Calculated properties

crystal, case, method, remark, segregation energy relative to the same defect in bulk CoSi2 (negative = favourable) [eV]
diffusion of the pair of substitutional Ti and a vacancy on Si sites along the Σ11 (113)[1-10] symmetric tilt grain boundary in fluorite CoSi2, -, r2SCAN, not checked against measurements, -2.96
diffusion of the pair of substitutional S and a vacancy on Co sites along the coincidence interface of Si-terminated CoSi2(111) with Ta-terminated WC-type TaN(0001), "coincidence-site match of 7:12 surface cells, θ = 10.9°, TaN strain -2.2%, -2.2%", r2SCAN, "this method missed its lab check; an idealized interface; the defect's lowest form includes an antisite, and might come apart", -1.31